Simulation summary

| compound | symmetry | case | functional | remark | result |
|---|---|---|---|---|---|
| Fe replacing Ga, plus added H, near the interface of an amorphous HfO₂ layer on amorphous InGaZnO₄ | - | 2.9 Å into the amorphous InGaZnO4 from interface 1 | r2SCAN | one site in one model; shallow levels aren't counted | stable charge with the Fermi level at the VBM of amorphous InGaZnO4 2 e; stable charge with the Fermi level at the CBM of amorphous InGaZnO4 1 e |
| Cu at the coincidence interface of Ir(111) with Ti(0001) | - | one solute atom per 1.02 nm², matched at 16:13 surface cells, rotated by 13.9°, Ti strained by 2.7% and 2.7% | RPBE | the same calculation in r2SCAN missed its lab check; an idealized interface, with no sites tried inside the Ti; the interface's composition is only metastable; a lower structure may exist; the conductor would break within itself first | Rice-Wang change in the work of separation per solute atom (negative if embrittling) (solute on the Ir fracture surface) -0.16 eV |
| amorphous gallium zinc oxide with an atomic Ga:Zn ratio of 2:1 | - | O atom (bonded to 3 Ga at 1.83 to 1.95 Å), defect-free, quenched sample 6 | r2SCAN | such values missed their lab check; a learned potential made the glass | quadrupole coupling C_Q of ¹⁷O 5.83 MHz; field-gradient asymmetry η 0.07 |
| the reaction H2* + F* → HF* + H* on Mo(321) precovered with 10.8 F per nm² | - | 1.11 nm² cell | r²SCAN+rVV10//rev-vdW-DF2 | not checked against measurements | reaction energy (each species adsorbed separately) 0.30 eV |
| Ag_Ti defect 3.8 Å beneath the Si/Ti-terminated (0001) surface of Ti₅Si₃ | - | - | rev-vdW-DF2 | this method missed its lab check on pure metals | substitution energy (Ag taken from solid Ag, Ti returned to solid Ti) 2.12 eV |
| the gas-phase ligand exchange TaH(CH3O)4 + SiH4 → TaH2(CH3O)3 + SiH3OCH3 | - | - | PW6B95-D3(BJ)//ωB97X-D3(BJ) | not checked against measurements | reaction enthalpy at 298 K 66.6 kJ/mol |
| tetragonal ordered Ga₀.₅Al₀.₅Sb | P4̄m2, tetragonal | point defect S_Sb, an ordered alloy, with the pure elements as reservoirs | HSE06 | not checked against measurements | formation energy with Fermi level in mid gap -0.34 eV; most stable charge with Fermi level in mid gap 1 e; formation energy with Fermi level at valence band top (charge +1) -0.89 eV; formation energy with Fermi level at valence band top (charge 0) 0.17 eV |
| gas-phase oxidative addition of PH₃ to Ni(CO)₃ to form NiH(PH₂)(CO)₃ | - | - | ωB97X-D3(BJ) | - | transition-state entropy at 298 K and 1 bar (relative to the separated reactants, singlet path, step 2 of 2) -142.3 J/(mol K); zero-point contribution to the transition-state enthalpy (relative to the separated reactants, singlet path, step 2 of 2) 3.6 kJ/mol |